Computed values

crystal & space group & theory & result \\
\hline
Ti4ZnC2Bi & P-6m2, #187 & r²SCAN & EFG tensor eigenvalue V_zz for Zn -10.2 ×10²¹ V/m²; (V_xx − V_yy)/V_zz at the Zn site 0.00; magnitude of C_Q(Zn) 30.0 MHz; highest zero-field quadrupole resonance frequency of the Zn nuclei 9.00 MHz; EFG tensor eigenvalue V_zz for C 0.21 ×10²¹ V/m²; (V_xx − V_yy)/V_zz at the C site 0.00 \\
Ba-Y-Ni compound BaYNi10 & Pmmm, #47 & r²SCAN & EFG tensor eigenvalue V_zz for Ba 6.13 ×10²¹ V/m²; (V_xx − V_yy)/V_zz at the Ba site 0.41; magnitude of C_Q(Ba) 35.0 MHz; highest zero-field quadrupole resonance frequency of the Ba nuclei 18.0 MHz; EFG tensor eigenvalue V_zz for Y 6.52 ×10²¹ V/m²; (V_xx − V_yy)/V_zz at the Y site 0.16 \\
Mn2Fe7 & P-3m1 & r²SCAN & EFG tensor eigenvalue V_zz for Mn -0.47 ×10²¹ V/m²; (V_xx − V_yy)/V_zz at the Mn site 0.00; magnitude of C_Q(Mn) 3.79 MHz; highest zero-field quadrupole resonance frequency of the Mn nuclei 1.14 MHz \\
C20H28N4NiO14 & P-1 & r2SCAN+rVV10 & EFG tensor eigenvalue V_zz for Ni -0.72 ×10²¹ V/m²; (V_xx − V_yy)/V_zz at the Ni site 0.35; magnitude of C_Q(Ni) 2.82 MHz; highest zero-field quadrupole resonance frequency of the Ni nuclei 1.44 MHz \\
K2UB2O7 & C2/c, #15 & r²SCAN & EFG tensor eigenvalue V_zz for B 3.02 ×10²¹ V/m²; (V_xx − V_yy)/V_zz at the B site 0.31; magnitude of C_Q(B) 2.97 MHz; highest zero-field quadrupole resonance frequency of the B nuclei 1.51 MHz \\
EuFe4Al8 & I4/mmm & r²SCAN & EFG tensor eigenvalue V_zz for Eu 10.6 ×10²¹ V/m²; (V_xx − V_yy)/V_zz at the Eu site 0.00; magnitude of C_Q(Eu) 232 MHz; highest zero-field quadrupole resonance frequency of the Eu nuclei 69.7 MHz; EFG tensor eigenvalue V_zz for Fe -2.65 ×10²¹ V/m²; (V_xx − V_yy)/V_zz at the Fe site 0.45 \\
Y3Co3Al & Cmcm & r²SCAN & EFG tensor eigenvalue V_zz for Al 2.59 ×10²¹ V/m²; (V_xx − V_yy)/V_zz at the Al site 0.79; magnitude of C_Q(Al) 9.17 MHz; highest zero-field quadrupole resonance frequency of the Al nuclei 2.51 MHz \\
radium ytterbium cobalt oxide RaYb2CoO5 & Immm, #71 & r2SCAN+U & EFG tensor eigenvalue V_zz for Ra -28.0 ×10²¹ V/m²; (V_xx − V_yy)/V_zz at the Ra site 0.27; EFG tensor eigenvalue V_zz for Co 12.9 ×10²¹ V/m²; (V_xx − V_yy)/V_zz at the Co site 0.24; magnitude of C_Q(Co) 131 MHz; highest zero-field quadrupole resonance frequency of the Co nuclei 27.8 MHz \\